Computed values

[DD-PBE0] oxygen vacancy in amorphous Al–Sn–Zn–O (Al:Sn:Zn = 1:2:4), average over sites (remark: a learned potential made the glass; not checked against measurements): (+2/0) charge transition level below the CBM = 0.73 eV, energy separation EC − ET for the +2/0 transition, each charge state having made any downhill hop = 0.60 eV, thermodynamic +2/0 transition level measured down from the CBM, both charges on a single site = 0.80 eV
[HISS] F-for-O substitution in amorphous Ga-Zn oxide with 5 Ga to every 1 Zn, 3-fold O site, pre-defect bonds to Ga of 1.82/1.84/1.95 Å (remark: a learned potential made the glass; not checked against measurements; one site in one model; one of its charges may have a lower form; may include the glass's own relaxation; the ion has left its site, so it's more like an interstitial near a neutral vacancy; includes a lasting rearrangement of the glass): (+1/-1) charge transition level below the CBM = 0.07 eV
[hybrid DFT (HSE06)] molecular O2 at an interstitial site in a-In-Zn-O (In:Zn atomic ratio 1:3), at a site beside a void where it rests at charge 0 as a triplet O2 molecule, with O bonded to Zn at 2.45 Å, In at 2.46 Å, and O bonded to Zn at 2.34 Å (remark: a learned potential made the glass; not checked against measurements, and a related check on crystals missed; one site in one model): (-1/-2) charge transition level below the CBM = 0.30 eV
[DFT (r2SCAN)] O-vacancy defect in an a-In-Sc-O film composition of In:Sc = 5:1 (atomic), average over sites (remark: a learned potential made the glass; not checked against measurements; the RPA puts such levels lower in energy; leaves out sites that trap nothing; at some sites another trap is over 1 eV lower): (+2/0) charge transition level below the CBM = -0.54 eV, energy separation EC − ET for the +2/0 transition, each charge state having made any downhill hop = -0.70 eV, thermodynamic +2/0 transition level measured down from the CBM, both charges on a single site = -0.26 eV
[hybrid DFT (HSE06)] alpha-quartz GeO2 [P3_121, #152], chromium incorporated on the germanium sublattice (Cr_Ge) (remark: less sure for a partly filled d or f shell; the host's gap may be too narrow; this method missed its lab check): (0/-1) charge transition level below the CBM = 0.93 eV
[HSE06 (relaxed in HSE06)] Cl-for-O substitution in amorphous Ga-Zn oxide with 2 Ga to every 1 Zn, average over sites (remark: a learned potential made the glass; not checked against measurements; some of its traps are shallow in r2SCAN, and may ionise in a larger cell): (+1/-1) charge transition level below the CBM = -0.11 eV
[DD-PBE0] interstitial H in amorphous In-Ge oxide (In:Ge = 5:1), mean over sites (remark: a learned potential made the glass; not checked against measurements; some of its traps are shallow in r2SCAN, and may ionise in a larger cell): (+1/-1) charge transition level below the CBM = -0.62 eV, energy separation EC − ET for the +1/-1 transition, each charge state having made any downhill hop = -0.63 eV
[DFT (r2SCAN)] oxygen vacancy in amorphous In–Ga–Zn–O (In:Ga:Zn = 1:1:2), independent structural model 4 with 162 atoms (remark: a learned potential made the glass; not checked against measurements; the RPA puts such levels lower in energy): E_CBM − ε(+2/0), each charge state in its own ground-state site = -0.18 eV
[hybrid DFT (HSE06)] monoclinic As2Te3, carbon incorporated on the arsenic sublattice (C_As), Wyckoff position 4i, 3-fold coordinated by Te, average bond length 2.67 Å (remark: a lower state may be missing; spin-orbit coupling matters here, and is left out; this method missed its lab check): donor ionization energy (+1/0) = 0.27 eV
[HISS] F on O's site in amorphous InGaZnO4 (cooled at 3 K/ps), at an O site originally bonded to Zn at 2.02 Å, In at 2.07 Å, Zn at 2.10 Å, In at 2.12 Å (remark: a learned potential made the glass; not checked against measurements; one site in one model; one of its charges may have a lower form; the ion has left its site, so it's more like an interstitial near a neutral vacancy; includes a lasting rearrangement of the glass): (+1/-1) charge transition level below the CBM = -0.52 eV